Computed values

With SCAN, we obtain for MgV<sub>2</sub>O<sub>4</sub> [I4<sub>1</sub>/amd, No. 141] a magnetic moment of 0.00 μB/atom. With r2SCAN+rVV10, we obtain for AgSnGaF<sub>6</sub> [P3, No. 143] (remark: doubtful) a hole mass (harmonic mean over directions) of 5.725 m_e.